Formula	Space group	Case	Theory	Volume per atom [A^3/atom]
trigonal GeSiSn	P-3m1, #164	-2.25% uniaxial strain parallel to [11-20]	PET-OMAD-S (machine-learned potential)	25.1